Simulation summary

We ran PBEsol on fcc-Ir bicrystal with interstitial C at the asymmetric Σ27 (1 -4 1)/(-11 -4 5) interface, 35.4° misorientation (site ranked 76 of 148 from the most stable by a learned potential, 1.06 solute atoms per nm²) (remark: not checked against measurements; the solute changed the boundary's structure) and found that its segregation energy relative to the most stable bulk Ir site (negative = bound) is -0.56 eV. We ran rev-vdW-DF2 on S diffusion along the coincidence interface of Ir(111) with two sheets of graphene (matched at 13:16 surface cells, rotated by 13.9°, graphene strained by -0.5% and -0.5%) (remark: the same calculation in r2SCAN missed its lab check; an idealized interface) and found that its segregation energy relative to the most stable site in bulk Ir (negative = favourable) is -3.35 eV. We ran r²SCAN on Th diffusion along the coincidence interface of Ir(111) with N-terminated wurtzite AlN(000-1) (matched at 4:3 surface cells, rotated by 30°, AlN strained by 1% and 1%) (remark: this method missed its lab check; an idealized interface) and found that its segregation energy relative to the most stable site in bulk Ir (negative = favourable) is -4.67 eV. When O diffusion along the coincidence interface of Ir(111) with Ta-terminated WC-type TaN(0001) (matched at 16:13 surface cells, rotated by 13.9°, TaN strained by 2.7% and 2.7%) is calculated with r²SCAN (remark: this method missed its lab check; an idealized interface), the segregation energy relative to the most stable site in bulk Ir (negative = favourable) is -4.53 eV.